tetragonal Lu2FeGaC (lutetium iron gallium carbide) (P4/mmm) was studied in HSE06 hybrid DFT, where its formation enthalpy equals -0.17 eV per atom. rhombohedral La-Au compound LaAu (R-3m) was studied in r2SCAN meta-GGA, where its formation enthalpy equals -0.80 eV per atom. Within PET-OMat-S (machine-learned potential), orthorhombic Mg-Sn compound Mg4Sn3 (Immm) is found to have a formation enthalpy of -0.11 eV per atom. trigonal InGa2N2Sb (P3m1) was studied in HSE06 hybrid DFT (remark: doubtful: it includes the strain energy of another functional's geometry), where its formation enthalpy equals 0.07 eV per atom. Within r2SCAN meta-GGA, InAlBAs3 (P3m1) (P3m1 order with 50% unlike pairs) is found to have a formation enthalpy of -0.13 eV per atom. Within r2SCAN meta-GGA, tetragonal Ta2Ir5RuGe4 (tantalum iridium ruthenium germanide) (I4/mmm) is found to have a formation enthalpy of -0.28 eV per atom. Within DFT (PBEsol), orthorhombic Sc2SeO5 (Aem2) (remark: doubtful: it includes the strain energy of another functional's geometry) is found to have a formation enthalpy of -2.49 eV per atom. Within DFT (PBEsol), monoclinic Sc8C2N2Se3S (C2/m) is found to have a formation enthalpy of -1.59 eV per atom.